Simulation summary

Compound  Case  Theory  Remark  Log10 of the uptake rate on H-terminated SiGe over that on HfO2 (150 °C)
Si0.5Ge0.5(100)-(2×1), with one H on each dimer atom versus amorphous HfO2 with 6.7 OH per nm²  initial uptake of tetrakis(dimethylamido)hafnium after the inhibitor butanethiol (100 Pa; a full layer wherever it stays), precursor pressure at the surface 10 Pa  transition-state theory on ωB97M-V//r²SCAN+rVV10 (no better than guessing on published processes)  r2SCAN+rVV10 missed its lab check on sticking probabilities; first steps on ideal surfaces, not a film's selectivity; one patch of a glass that a learned potential made; this approach missed its lab check on selectivity; uptake on H-terminated SiGe may be too low; uptake on HfO2 may be too low  -3.4